{"compound": "Ag₅Y₂Si₂", "space_group": "#123", "method": "SevenNet-l3i5 (machine-learned potential)", "elastic constant C44 [GPa]": 21.06, "Poisson's ratio (Hill average)": 0.373, "longitudinal speed of sound in a polycrystal [km/s]": 3.958, "transverse speed of sound in a polycrystal [km/s]": 1.779, "elastic Debye temperature [K]": 221.1}
{"compound": "Au₆MnHf", "space_group": "#12", "system": "+3.6% [010] uniaxial strain", "method": "HISS", "net magnetic moment [μB per atom]": 0.58}